Calculated properties

(100) epsilon-SnCu3 surface (space group Pmmn), 6.4 Å slab
functional: LDA
work function: 4.86 eV

(110) tetragonal NbAs surface (space group I4_1md), 4.9 Å slab
functional: LDA
work function: 4.91 eV